Compound; Space group; System; Theory; Remark; Result
Ra2LaOsO6; Fm-3m, No. 225; -; TM; "not the ground state; doubtful: it includes the strain energy of another functional's geometry"; E_form -2.47 eV/atom
AuGa(10-10) surface; P63/mmc, No. 194; film thickness 10.0 Å; r2SCAN+SOC; -; electron work function 4.29 eV